Be3Zn5As4I4 (space group P1) | r2SCAN+rVV10 | formation energy: -0.3 eV/atom
Zn3Sb2As2O6F6 (space group Fmm2) | r2SCAN+rVV10 | formation energy: -2.0 eV/atom
Zn8P12ON24 (space group P-43m) | DFT (r2SCAN) | formation energy: -0.6 eV/atom
NiMo2O7 (space group P2/c) | r2SCAN+U+rVV10 | formation energy: -1.8 eV/atom
LiPaO3 (space group I41/amd) | r2SCAN+rVV10 | formation energy: -3.4 eV/atom
Yb3AsN (space group Pm-3m) | DFT (r2SCAN) | formation energy: -1.3 eV/atom
Li2ThGe2 (space group P4/nmm) | DFT (r2SCAN) | formation energy: -0.6 eV/atom
α-lead dioxide (space group Pbcn) | DFT (r2SCAN) | formation energy: -1.0 eV/atom; vs measured: formation enthalpy = -63.2 kcal/mol (α, 298 K)
W8Sb16O47Se (space group P1) | r2SCANh | formation energy: -1.7 eV/atom
Cr4ReB3 (space group I4/mcm) | DFT (r2SCAN) | formation energy: -0.2 eV/atom
zinc orthostannate (Zn2SnO4) (space group R-3) | hybrid DFT (HSE06) | formation energy: -1.5 eV/atom
Sn2OF2 (space group C2/m) | r2SCAN+rVV10 | formation energy: -2.0 eV/atom